formula, space group, case, method, remark, Fermi-contact hyperfine coupling a for silicon-29 [MHz], A_dip(²⁹Si) (A∥ = A_iso + 2A_dip) [MHz]
4H-SiC, P63mc, "P on Si's site next to interstitial C, 4H polytype, charge +1, spin 1, on the hexagonal site of Si, about Cs symmetry, nucleus: Si with 4 C at 1.82 to 1.90 Å, 2.56 Å from the atom with the most spin", PBEsol on HSE06 geometries, the isotropic part lacks core polarization, -31.0, -2.97